compound; symmetry; system; functional; remark; isotropic component of the ⁹¹Zr hyperfine tensor [MHz]
HfZrO4 (hafnium zirconate); Pc; Sc_Hf–V_O pair, polar orthorhombic phase, Hf and Zr in alternate (001) planes, charge +2, spin 1/2, on the O site with 2 Hf and 1 Zr at a mean 2.11 Å, about C1 symmetry, nucleus: Zr with 7 O at 2.09 to 2.22 Å, 2.17 Å from the atom with the most spin; r²SCAN on HSE06 geometries; "the isotropic part is numerically unsure by about 3 MHz; the isotropic part lacks core polarization; in a test radical the isotropic part was over 25% off the all-electron value"; 11.1
monoclinic zirconium(IV) oxide; -; vanadium-for-Zr substitution, charge -2, spin 3/2, about C1 symmetry, nucleus: Zr with 7 O at 2.03 to 2.28 Å, 3.14 Å from the atom with the most spin; PBEsol on HSE06 geometries; "hardly checked against measurements for such a metal; the isotropic part is numerically unsure by about 3 MHz; the isotropic part lacks core polarization"; -1.70